Relaxed structures from a DFT study of interstitial H near the interface of orthorhombic Hf0.5Zr0.5O2(100) on amorphous Al2O3

They can include metastable forms and reference structures, such as a clean host or a free molecule. Learned potentials proposed many of the starting structures, and made any amorphous part.

A periodic cell (Al54HHf25O181Zr25, charge +1), relaxed in r2SCAN:
286
Lattice="11.3069 0 0 0.0483 11.343 0 0 0 24.4208" pbc="T T T"
O 6.199 1.588 0.095
O 7.111 3.966 0.062
O 3.618 8.181 0.104
O 7.514 8.7 0.109
O 4.494 10.758 0.084
O 1.402 3.409 0.17
O 4.689 4.477 0.22
O 8.626 6.124 0.161
O 10.076 10.086 0.369
O 8.951 2.171 0.466
O 11.132 6.46 0.506
O 1.821 10.99 0.509
Zr 6.418 11.096 0.953
Zr 1.913 1.647 1.145
Zr 4.141 6.386 1.052
Zr 8.864 4.258 1.156
Zr 11.098 8.332 1.234
Hf 1.076 5.07 1.416
Hf 9.867 0.621 1.546
Hf 5.54 3.04 1.46
Hf 7.546 7.219 1.504
Hf 3.252 9.731 1.46
O 3.79 1.814 1.801
O 8.17 10.944 1.959
O 10.655 4.029 2.06
O 1.55 8.596 2.059
O 5.93 6.165 2.224
O 9.441 7.922 2.413
O 0.411 1.135 2.494
O 2.795 5.637 2.523
O 5.087 10.213 2.468
O 7.31 3.409 2.566
O 6.067 1.212 2.701
O 3.866 7.997 2.726
O 1.632 3.394 2.782
O 8.37 5.673 2.793
O 10.577 10.269 2.845
O 0.372 6.402 3.093
O 7.094 8.541 3.104
O 2.642 10.94 3.115
O 9.388 1.763 3.207
O 4.875 3.934 3.218
Zr 4.35 0.641 3.724
Zr 8.806 9.66 3.709
Zr 11.147 2.892 3.783
Zr 2.115 7.428 3.787
Zr 6.59 5.129 3.866
Hf 7.555 1.846 4.077
Hf 3.07 4.084 4.114
Hf 9.882 6.37 4.075
Hf 5.326 8.654 4.088
Hf 0.803 10.897 4.094
O 3.167 2.019 4.623
O 0.938 8.859 4.638
O 7.712 11.117 4.62
O 9.997 4.337 4.657
O 5.439 6.614 4.697
O 0.143 1.277 5.132
O 2.409 5.823 5.13
O 9.213 8.096 5.09
O 4.685 10.39 5.123
O 6.934 3.534 5.197
O 5.797 1.306 5.367
O 1.305 3.551 5.407
O 8.092 5.833 5.385
O 3.552 8.127 5.378
O 10.359 10.372 5.422
O 8.839 2.021 5.83
O 4.341 4.287 5.844
O 11.125 6.563 5.812
O 6.62 8.848 5.806
O 2.082 11.077 5.835
Zr 1.949 1.786 6.407
Zr 8.745 4.086 6.418
Zr 4.225 6.364 6.41
Zr 11.007 8.631 6.398
Zr 6.506 10.904 6.387
Hf 9.98 0.614 6.721
Hf 5.497 2.876 6.747
Hf 0.963 5.143 6.725
Hf 7.762 7.421 6.714
Hf 3.259 9.695 6.74
O 3.788 1.708 7.293
O 10.581 3.981 7.303
O 6.08 6.252 7.257
O 1.54 8.572 7.288
O 8.32 10.81 7.3
O 0.454 1.106 7.747
O 2.733 5.652 7.722
O 7.265 3.408 7.786
O 9.523 7.948 7.765
O 5.051 10.197 7.804
O 6.154 1.15 8.026
O 8.449 5.671 8.003
O 3.904 7.951 8.004
O 10.655 10.198 8.024
O 1.612 3.384 8.053
O 9.399 1.758 8.489
O 4.898 3.974 8.496
O 0.374 6.285 8.457
O 7.163 8.506 8.462
O 2.686 10.801 8.503
Zr 4.391 0.583 9.039
Zr 6.619 5.163 9.027
Zr 2.122 7.384 9.01
Zr 11.107 2.863 9.055
Zr 8.848 9.712 9.072
Hf 0.822 10.824 9.294
Hf 7.598 1.865 9.415
Hf 3.092 4.014 9.362
Hf 9.883 6.394 9.354
Hf 5.381 8.583 9.404
O 5.367 6.543 9.841
O 3.189 1.967 9.929
O 0.929 8.809 9.909
O 10.06 4.368 10.002
O 7.707 11.177 9.955
O 0.18 1.189 10.327
O 2.433 5.732 10.255
O 6.987 3.587 10.392
O 9.294 8.116 10.422
O 4.733 10.335 10.522
O 8.058 5.889 10.57
O 10.31 10.436 10.624
O 5.734 1.354 10.696
O 1.305 3.476 10.723
O 3.517 8.069 10.673
O 6.771 8.893 11.022
O 8.881 2.033 11.17
O 4.346 4.243 11.226
O 11.116 6.61 11.191
O 2.095 10.909 11.202
Zr 1.895 1.557 11.534
Zr 4.097 6.283 11.648
Zr 11.066 8.757 11.639
Zr 8.633 4.172 11.67
Zr 6.521 10.875 11.683
Hf 0.804 5.053 11.889
Hf 7.88 7.426 11.97
Hf 10.028 0.632 12.139
Hf 3.392 9.551 12.116
Hf 5.359 2.761 12.188
O 5.917 6.832 12.368
O 8.445 10.704 12.649
O 10.459 4.115 12.669
O 2.338 5.947 12.744
O 3.443 1.982 12.757
O 1.5 8.553 12.8
O 0.404 1.628 12.944
O 7.101 3.43 13
O 8.357 5.738 13.146
O 9.677 8.095 13.126
O 11.07 10.352 13.143
O 6.111 0.947 13.186
O 5.204 9.808 13.22
O 3.816 7.716 13.432
O 7.396 8.308 13.846
O 9.433 1.969 13.913
O 1.375 3.882 13.901
Al 5.633 7.839 13.881
O 2.858 10.467 13.904
Al 10.983 2.964 13.951
Al 8.717 9.558 14.01
O 4.415 3.823 14.129
Al 2.105 7.18 14.054
Al 2.901 2.907 14.18
Al 1.19 9.935 14.188
Al 7.931 2.732 14.368
O 0.29 6.368 14.499
Al 10.155 7.345 14.725
Al 6.374 0.362 14.807
Al 7.68 5.711 14.769
O 5.945 6.1 14.839
Al 4.199 9.969 15.005
Al 4.475 5.187 15.196
O 7.8 10.614 15.195
O 1.579 8.442 15.295
Al 0.975 4.955 15.406
O 2.757 5.833 15.364
O 9.998 9.042 15.414
O 6.975 1.835 15.492
O 2.324 2.12 15.548
O 8.144 4.131 15.454
O 5.22 8.512 15.492
O 10.838 3.828 15.61
O 0.762 10.984 15.639
O 8.858 6.666 15.781
O 5.067 11.33 15.806
H 8.234 8.236 16.276
Al 1.616 0.932 16.512
O 3.251 9.938 16.549
Al 11.012 9.958 16.581
Al 9.421 3.887 16.692
Al 8.196 10.42 16.88
O 4.445 4.9 16.952
Al 5.95 8.061 17.009
Al 2.213 8.644 16.953
O 7.827 8.633 17.094
Al 7.307 2.001 17.186
O 1.17 5.233 17.231
O 9.063 2.256 17.322
O 9.792 10.868 17.435
Al 2.922 5.674 17.471
O 6.653 6.452 17.485
Al 4.329 11.029 17.491
O 7.24 0.299 17.729
O 2.779 0.669 17.842
O 0.423 1.369 17.77
Al 8.563 6.707 17.797
O 3.148 7.397 17.751
O 0.709 9.162 17.807
O 6.424 3.212 17.925
Al 5.902 4.837 17.944
O 5.406 9.423 17.937
O 9.035 4.983 18.021
Al 10.075 1.131 18.322
O 10.312 7.129 18.272
Al 0.233 5.851 18.609
O 5.038 0.27 19.032
Al 1.628 1.104 19.164
O 3.122 5.363 19.296
Al 0.039 8.344 19.304
Al 6.884 0.125 19.455
O 1.236 7.025 19.456
Al 5.018 9.258 19.627
O 1.687 2.864 19.729
O 5.842 4.939 19.703
O 8.009 6.788 19.701
O 10.209 2.173 19.806
O 10.886 4.769 19.833
Al 3.078 7.258 19.766
O 3.232 9.217 19.83
O 8.841 0.22 19.893
O 5.021 7.505 19.853
Al 9.08 5.109 20.034
O 0.511 11.191 19.956
O 9.811 8.91 20.12
Al 3.065 3.895 20.241
O 4.451 2.829 20.33
O 8.105 3.713 20.339
O 6.831 1.625 20.365
Al 0.117 3.222 20.441
Al 6.312 6.461 20.353
O 6.466 10.03 20.355
O 2.731 0.556 20.506
Al 4.407 1.078 20.458
Al 6.267 3.371 20.503
Al 8.612 2.003 20.64
Al 2.051 10.247 20.741
Al 10.254 10.592 20.655
O 0.811 8.949 20.963
Al 8.927 7.707 21.176
O 9.306 5.996 21.6
O 3.041 7.184 21.788
O 2.527 4.306 21.931
O 4.989 0.29 21.957
O 7.74 8.703 22.039
O 0.241 2.766 22.139
O 6.426 6.253 22.081
Al 6.321 10.31 22.11
O 6.237 3.502 22.304
O 8.755 2.057 22.4
O 0.471 6.357 22.431
Al 0.286 8.115 22.413
O 2.779 10.102 22.408
O 10.281 10.592 22.401
O 5.296 8.896 22.533
Al 2.134 5.911 22.64
Al 3.594 8.562 22.802
Al 1.818 2.994 22.929
O 9.876 8.005 22.885
Al 3.637 0.137 23.12
Al 6.586 7.784 23.115
Al 10.069 6.003 23.319
O 2.749 1.609 23.389
Al 7.323 2.48 23.428
Al 10.197 2.471 23.421
Al 6.051 4.972 23.413
Al 8.842 9.597 23.411
O 7.44 10.886 23.372
O 10.04 4.224 23.778
O 0.818 8.949 23.828
Al 0.249 10.689 23.819
O 11.145 1.104 24.24
O 5.917 6.684 24.331
O 2.416 5.84 24.368

A periodic cell (Al54HHf25O181Zr25, charge -1), relaxed in r2SCAN:
286
Lattice="11.3069 0 0 0.0483 11.343 0 0 0 24.4208" pbc="T T T"
O 6.184 1.595 0.062
O 1.375 3.401 0.141
O 8.612 6.115 0.142
O 3.621 8.181 0.113
O 7.53 8.693 0.127
O 4.485 10.782 0.096
O 4.694 4.481 0.213
O 10.087 10.078 0.391
O 9.031 2.183 0.543
O 11.123 6.44 0.508
O 1.813 10.984 0.533
Zr 6.428 11.095 0.921
Zr 4.136 6.385 1.048
Zr 1.904 1.648 1.126
Zr 8.862 4.243 1.127
Zr 11.098 8.307 1.231
Hf 5.538 3.037 1.445
Hf 1.072 5.061 1.404
Hf 7.543 7.202 1.501
Hf 3.252 9.732 1.455
Hf 9.882 0.608 1.555
O 3.782 1.819 1.787
O 8.166 10.945 1.965
O 10.647 4.045 2.065
O 1.548 8.595 2.063
O 5.923 6.148 2.219
O 9.436 7.913 2.414
O 0.419 1.129 2.501
O 7.305 3.405 2.54
O 2.791 5.633 2.519
O 5.091 10.206 2.465
O 6.062 1.214 2.685
O 3.864 7.99 2.722
O 1.629 3.39 2.766
O 8.366 5.661 2.78
O 10.572 10.261 2.868
O 0.37 6.409 3.085
O 7.088 8.527 3.099
O 2.645 10.928 3.125
O 9.395 1.751 3.229
O 4.869 3.923 3.208
Zr 4.348 0.64 3.714
Zr 8.792 9.655 3.704
Zr 11.144 2.889 3.777
Zr 2.11 7.431 3.783
Zr 6.584 5.124 3.859
Hf 7.554 1.838 4.065
Hf 3.067 4.08 4.105
Hf 9.876 6.366 4.061
Hf 5.319 8.658 4.08
Hf 0.802 10.896 4.1
O 3.161 2.014 4.612
O 0.936 8.858 4.643
O 7.703 11.114 4.616
O 9.996 4.334 4.65
O 5.427 6.612 4.682
O 0.137 1.278 5.133
O 2.405 5.821 5.122
O 9.208 8.091 5.082
O 4.675 10.393 5.118
O 6.931 3.525 5.178
O 5.793 1.302 5.362
O 1.306 3.55 5.398
O 8.085 5.828 5.357
O 3.544 8.13 5.37
O 10.354 10.37 5.435
O 8.826 2.014 5.829
O 4.337 4.284 5.831
O 11.12 6.561 5.801
O 6.617 8.852 5.784
O 2.073 11.079 5.835
Zr 1.941 1.786 6.41
Zr 8.741 4.082 6.407
Zr 4.217 6.366 6.403
Zr 10.995 8.631 6.405
Zr 6.496 10.903 6.387
Hf 9.971 0.614 6.729
Hf 5.485 2.871 6.744
Hf 0.959 5.143 6.72
Hf 7.762 7.419 6.694
Hf 3.249 9.699 6.74
O 6.079 6.244 7.225
O 3.779 1.701 7.282
O 10.582 3.972 7.284
O 1.524 8.584 7.289
O 8.303 10.82 7.303
O 0.447 1.105 7.741
O 2.728 5.654 7.709
O 7.253 3.408 7.766
O 9.515 7.944 7.754
O 5.04 10.199 7.793
O 6.135 1.153 8.04
O 8.456 5.666 7.955
O 3.888 7.955 7.98
O 10.627 10.201 8.043
O 1.608 3.388 8.056
O 0.371 6.283 8.442
O 7.149 8.506 8.411
O 9.39 1.767 8.481
O 4.884 3.969 8.483
O 2.672 10.798 8.502
Zr 6.619 5.166 9.002
Zr 2.112 7.391 9.013
Zr 4.378 0.58 9.06
Zr 11.102 2.865 9.056
Zr 8.809 9.717 9.091
Hf 9.877 6.392 9.337
Hf 0.805 10.815 9.312
Hf 7.596 1.86 9.423
Hf 3.092 4.015 9.373
Hf 5.371 8.591 9.386
O 5.345 6.537 9.784
O 3.174 1.974 9.923
O 0.916 8.804 9.924
O 10.036 4.363 9.968
O 7.708 11.197 9.966
O 2.436 5.74 10.243
O 0.175 1.201 10.312
O 6.984 3.588 10.37
O 9.307 8.117 10.4
O 8.043 5.903 10.486
O 4.724 10.336 10.494
O 3.511 8.075 10.644
O 10.3 10.438 10.65
O 5.728 1.344 10.738
O 1.288 3.501 10.744
O 6.81 8.934 10.905
O 8.881 2.032 11.161
O 4.362 4.234 11.225
O 11.102 6.594 11.18
O 2.073 10.933 11.186
Zr 1.865 1.578 11.541
Zr 8.618 4.176 11.627
Zr 4.099 6.285 11.622
Zr 11.032 8.748 11.682
Zr 6.51 10.864 11.73
Hf 0.791 5.071 11.949
Hf 7.885 7.469 11.916
Hf 3.343 9.558 12.097
Hf 10.002 0.634 12.179
Hf 5.354 2.748 12.237
O 5.898 6.9 12.271
O 3.436 1.967 12.743
O 10.436 4.109 12.663
O 2.39 5.918 12.741
O 8.458 10.744 12.697
O 1.487 8.541 12.783
O 0.392 1.627 12.957
O 7.11 3.412 13.007
O 8.274 5.728 13.009
O 9.645 8.072 13.149
O 5.124 9.85 13.128
O 6.126 0.93 13.244
O 11.074 10.347 13.159
O 3.79 7.75 13.42
O 7.286 8.511 13.591
Al 5.597 7.879 13.812
O 9.424 1.986 13.926
O 1.386 3.862 13.902
O 2.831 10.456 13.904
Al 10.975 2.976 13.967
Al 2.082 7.167 14.034
O 4.419 3.785 14.136
Al 8.707 9.526 14.055
Al 2.898 2.886 14.175
Al 1.175 9.9 14.216
O 0.318 6.357 14.342
Al 7.961 2.804 14.419
Al 7.535 5.765 14.603
O 5.815 6.128 14.672
Al 6.446 0.393 14.884
Al 10.09 7.219 14.87
H 8.248 7.14 15.034
Al 4.22 9.979 14.975
Al 4.438 5.178 15.181
O 1.573 8.406 15.297
O 7.826 10.594 15.274
O 8.07 4.289 15.406
Al 0.94 4.997 15.409
O 2.738 5.812 15.366
O 5.347 8.585 15.436
O 10.009 8.996 15.441
O 7.011 1.892 15.54
O 2.396 2.036 15.522
O 10.837 3.856 15.568
O 0.774 10.938 15.675
O 5.083 11.339 15.797
O 9.744 6.214 16.307
Al 1.694 0.867 16.498
O 3.266 9.903 16.512
Al 9.424 4.379 16.619
Al 11.009 9.916 16.615
O 4.511 4.918 16.936
Al 6.223 8.168 16.926
Al 2.217 8.617 16.951
Al 8.267 10.343 16.969
Al 7.409 2.081 17.227
O 9.13 2.516 17.196
O 1.187 5.233 17.257
O 6.729 6.478 17.327
O 7.962 8.641 17.324
O 9.868 10.978 17.435
Al 2.957 5.647 17.475
Al 4.373 10.979 17.472
O 0.545 1.439 17.733
O 7.395 0.362 17.785
O 2.816 0.589 17.85
Al 8.635 6.863 17.843
O 3.112 7.37 17.769
O 0.694 9.085 17.83
Al 6.038 4.89 17.885
O 5.412 9.403 17.885
Al 10.163 1.358 18.03
O 6.427 3.202 18.013
O 8.769 5.034 18.192
O 10.319 7.05 18.635
Al 0.296 5.816 18.701
O 5.087 0.256 18.987
Al 1.692 1.061 19.172
O 3.134 5.315 19.291
Al 0.086 8.313 19.408
Al 6.916 0.083 19.478
O 1.294 6.983 19.554
Al 5.007 9.228 19.565
O 10.143 2.009 19.724
O 5.907 4.996 19.651
O 7.911 6.963 19.739
O 1.671 2.8 19.765
O 10.868 4.64 19.793
Al 3.099 7.236 19.759
O 3.23 9.214 19.808
O 4.974 7.492 19.866
Al 9.062 5.081 19.999
O 0.578 11.185 20.002
O 8.668 0.109 20.216
Al 3.039 3.86 20.238
O 9.869 8.972 20.178
O 4.446 2.836 20.276
O 6.41 9.984 20.346
Al 4.51 1.083 20.431
O 6.75 1.62 20.368
Al 0.051 3.087 20.393
Al 6.27 3.391 20.379
O 8.133 3.653 20.405
Al 6.301 6.506 20.36
O 2.823 0.54 20.51
Al 8.558 1.913 20.671
Al 10.256 10.651 20.677
Al 2.089 10.244 20.755
O 0.877 8.925 21.013
Al 8.902 7.744 21.1
O 9.308 6.027 21.542
O 3.076 7.154 21.821
O 2.489 4.278 21.928
O 5.045 0.299 21.971
O 0.176 2.69 22.111
O 6.425 6.277 22.09
O 7.764 8.743 22.063
Al 6.367 10.28 22.094
O 6.153 3.549 22.227
O 8.69 2.033 22.446
O 0.466 6.355 22.439
Al 0.28 8.117 22.437
O 2.814 10.094 22.422
O 10.344 10.584 22.432
Al 2.127 5.894 22.633
O 5.32 8.9 22.579
Al 3.618 8.547 22.804
Al 1.76 2.954 22.893
O 9.878 7.993 22.928
Al 3.67 0.146 23.09
Al 6.611 7.79 23.13
Al 7.182 2.506 23.3
Al 10.047 6.006 23.277
O 2.726 1.591 23.375
Al 10.154 2.449 23.44
Al 6.036 4.991 23.385
Al 8.868 9.589 23.418
O 7.447 10.875 23.404
O 10.027 4.221 23.746
Al 0.268 10.678 23.835
O 0.834 8.934 23.856
O 11.156 1.094 24.249
O 5.918 6.691 24.34
O 7.111 3.945 24.417
O 2.414 5.832 24.367

A periodic cell (Al54HHf25O181Zr25, charge -1), relaxed in r2SCAN:
286
Lattice="11.3069 0 0 0.0483 11.343 0 0 0 24.4208" pbc="T T T"
O 7.102 3.95 0.008
O 6.174 1.604 0.068
O 1.361 3.407 0.136
O 8.6 6.121 0.139
O 3.6 8.185 0.115
O 7.514 8.713 0.145
O 4.471 10.789 0.097
O 4.687 4.491 0.215
O 10.074 10.074 0.392
O 9.019 2.185 0.535
O 11.11 6.444 0.507
O 1.801 10.982 0.527
Zr 6.417 11.106 0.933
Zr 1.9 1.654 1.12
Zr 8.855 4.246 1.135
Zr 4.126 6.394 1.057
Zr 11.097 8.306 1.244
Hf 1.065 5.066 1.408
Hf 5.533 3.046 1.452
Hf 7.536 7.206 1.511
Hf 3.249 9.738 1.461
Hf 9.876 0.614 1.554
O 3.776 1.827 1.784
O 8.161 10.957 1.967
O 10.643 4.046 2.063
O 1.549 8.598 2.065
O 5.921 6.144 2.228
O 9.433 7.918 2.42
O 0.416 1.134 2.493
O 7.305 3.408 2.544
O 2.787 5.637 2.522
O 5.09 10.211 2.467
O 6.057 1.222 2.691
O 3.866 7.996 2.726
O 1.626 3.397 2.768
O 8.367 5.666 2.786
O 10.571 10.267 2.868
O 0.367 6.42 3.081
O 7.089 8.532 3.107
O 2.645 10.934 3.125
O 9.396 1.757 3.227
O 4.869 3.928 3.213
Zr 4.348 0.643 3.724
Zr 8.796 9.659 3.712
Zr 11.146 2.892 3.78
Zr 2.114 7.434 3.791
Zr 6.586 5.127 3.87
Hf 7.556 1.841 4.071
Hf 3.067 4.085 4.11
Hf 9.877 6.372 4.07
Hf 5.322 8.661 4.09
Hf 0.803 10.9 4.103
O 3.167 2.019 4.615
O 0.94 8.863 4.642
O 7.708 11.117 4.62
O 10.005 4.34 4.652
O 5.436 6.62 4.687
O 0.145 1.282 5.131
O 2.41 5.825 5.12
O 9.213 8.098 5.09
O 4.683 10.397 5.123
O 6.939 3.527 5.18
O 5.8 1.305 5.37
O 1.314 3.552 5.407
O 8.095 5.833 5.368
O 3.551 8.134 5.373
O 10.363 10.374 5.439
O 8.838 2.017 5.828
O 4.349 4.29 5.829
O 11.129 6.566 5.803
O 6.624 8.855 5.797
O 2.083 11.083 5.835
Zr 1.949 1.789 6.418
Zr 8.752 4.084 6.416
Zr 4.229 6.369 6.411
Zr 11.008 8.636 6.412
Zr 6.507 10.907 6.399
Hf 9.984 0.62 6.734
Hf 0.965 5.147 6.727
Hf 7.772 7.423 6.709
Hf 3.259 9.703 6.746
Hf 5.492 2.878 6.75
O 6.094 6.247 7.23
O 3.787 1.709 7.289
O 10.591 3.974 7.29
O 1.539 8.585 7.287
O 8.318 10.826 7.309
O 0.461 1.11 7.741
O 2.735 5.661 7.7
O 7.263 3.408 7.761
O 9.532 7.947 7.763
O 5.051 10.205 7.801
O 6.144 1.156 8.048
O 8.468 5.669 7.97
O 3.909 7.957 7.984
O 10.649 10.207 8.044
O 1.617 3.397 8.075
O 0.384 6.282 8.449
O 7.172 8.517 8.432
O 9.405 1.768 8.486
O 4.892 3.978 8.484
O 2.686 10.803 8.504
Zr 6.639 5.161 9.012
Zr 2.133 7.387 9.016
Zr 4.387 0.591 9.07
Zr 11.12 2.87 9.074
Zr 8.844 9.715 9.093
Hf 0.827 10.818 9.323
Hf 7.613 1.849 9.426
Hf 3.104 4.015 9.392
Hf 9.897 6.38 9.357
Hf 5.39 8.6 9.394
O 5.391 6.553 9.79
O 3.176 1.974 9.933
O 0.932 8.8 9.921
O 10.029 4.345 9.976
O 7.716 11.178 9.973
O 2.491 5.755 10.232
O 0.196 1.207 10.305
O 7.029 3.583 10.356
O 9.319 8.11 10.41
O 8.06 5.899 10.512
O 4.742 10.348 10.503
O 3.545 8.084 10.638
O 5.734 1.358 10.749
O 10.32 10.426 10.653
O 1.299 3.523 10.8
O 6.795 8.915 10.966
O 8.88 1.995 11.173
O 4.412 4.228 11.21
O 11.123 6.568 11.187
O 2.092 10.935 11.188
Zr 1.867 1.585 11.558
Zr 8.637 4.154 11.637
Zr 4.139 6.282 11.608
Zr 11.062 8.721 11.682
Zr 6.514 10.874 11.731
Hf 7.899 7.452 11.932
Hf 0.795 5.079 12.074
Hf 3.37 9.553 12.098
Hf 9.978 0.583 12.197
Hf 5.342 2.752 12.268
O 5.935 6.851 12.31
O 10.431 4.042 12.704
O 8.443 10.653 12.71
O 3.428 1.997 12.76
O 2.505 5.832 12.753
O 1.532 8.526 12.754
O 0.384 1.548 12.963
O 7.114 3.424 13.018
O 8.336 5.719 13.026
O 9.673 8.035 13.156
O 5.171 9.846 13.156
O 11.068 10.293 13.17
O 6.149 0.937 13.256
O 3.824 7.751 13.391
O 7.343 8.35 13.734
Al 5.614 7.846 13.844
O 9.391 1.897 13.907
O 2.838 10.441 13.896
Al 10.979 2.864 13.978
O 1.352 3.841 13.957
Al 2.161 7.104 14.04
O 0.405 6.309 14.097
Al 8.715 9.465 14.095
Al 2.884 2.91 14.214
O 4.426 3.79 14.158
Al 1.185 9.869 14.205
Al 7.966 2.779 14.415
Al 7.579 5.748 14.595
O 5.875 6.126 14.737
Al 10.203 7.16 14.798
Al 6.451 0.387 14.894
Al 4.22 9.993 14.972
Al 4.463 5.192 15.192
H 8.455 6.926 15.296
O 1.531 8.362 15.277
O 7.822 10.572 15.282
O 8.112 4.271 15.403
O 2.838 5.93 15.389
O 2.445 1.933 15.494
Al 0.608 5.018 15.475
O 5.296 8.576 15.45
O 9.994 8.913 15.465
O 7.013 1.89 15.559
O 10.826 3.557 15.619
O 0.745 10.91 15.66
O 5.092 11.331 15.816
O 10.339 5.891 16.077
Al 1.669 0.838 16.492
O 3.228 9.923 16.487
Al 9.447 4.298 16.615
Al 10.977 9.896 16.602
O 4.501 4.891 16.944
Al 2.192 8.623 16.926
Al 6.116 8.193 16.957
Al 8.224 10.358 16.986
O 1.219 5.176 17.239
Al 7.361 2.09 17.256
O 9.077 2.526 17.292
Al 2.947 5.668 17.407
O 7.87 8.671 17.367
O 9.835 10.964 17.428
O 6.614 6.544 17.457
Al 4.333 10.992 17.479
O 0.513 1.416 17.727
O 7.351 0.367 17.795
O 3.079 7.389 17.776
O 0.68 9.101 17.821
O 2.776 0.577 17.866
Al 5.978 4.902 17.93
O 5.33 9.425 17.913
Al 10.138 1.338 18.053
O 6.397 3.219 18.054
O 8.73 5.166 18.095
Al 8.411 7.003 18.07
O 10.23 7.123 18.498
Al 0.212 5.853 18.563
O 5.053 0.289 18.995
Al 1.651 1.065 19.173
O 3.124 5.345 19.276
Al 11.34 8.325 19.376
Al 6.872 0.093 19.49
O 1.203 6.971 19.499
Al 4.946 9.237 19.596
O 10.148 2.001 19.746
O 1.652 2.817 19.748
O 10.821 4.645 19.675
O 5.889 5.006 19.696
Al 3.031 7.23 19.728
O 7.835 7.029 19.81
O 3.173 9.222 19.811
O 4.914 7.505 19.895
Al 9.051 5.063 19.958
O 0.538 11.175 20.001
O 8.648 0.107 20.194
Al 3.019 3.886 20.215
O 9.823 8.956 20.179
O 4.421 2.849 20.286
O 8.126 3.645 20.342
Al 4.455 1.094 20.44
O 6.739 1.621 20.39
Al 0.037 3.124 20.369
Al 6.251 3.385 20.382
Al 6.226 6.523 20.408
O 6.366 9.991 20.355
O 2.772 0.549 20.522
Al 8.55 1.91 20.663
Al 10.222 10.64 20.679
Al 2.04 10.246 20.756
O 0.835 8.914 20.997
Al 8.887 7.75 21.17
O 9.298 6.006 21.503
O 3.019 7.168 21.821
O 2.477 4.287 21.919
O 5.004 0.305 21.972
O 0.159 2.732 22.095
O 6.402 6.296 22.124
O 7.731 8.764 22.087
Al 6.33 10.294 22.104
O 6.167 3.562 22.23
O 8.682 2.049 22.435
O 0.441 6.334 22.439
Al 0.265 8.098 22.426
O 2.772 10.098 22.425
O 10.306 10.578 22.434
Al 2.109 5.89 22.64
O 5.284 8.909 22.585
Al 3.578 8.55 22.806
Al 1.745 2.965 22.884
O 9.849 7.977 22.891
Al 3.636 0.145 23.097
Al 6.58 7.816 23.159
Al 7.182 2.51 23.31
Al 10.033 5.994 23.272
O 2.704 1.598 23.374
Al 10.146 2.456 23.431
Al 6.03 4.997 23.401
Al 8.842 9.61 23.429
O 7.421 10.893 23.406
O 10.007 4.223 23.746
O 0.802 8.922 23.847
Al 0.251 10.673 23.831
O 11.143 1.094 24.231
O 2.405 5.836 24.371
O 5.909 6.71 24.367
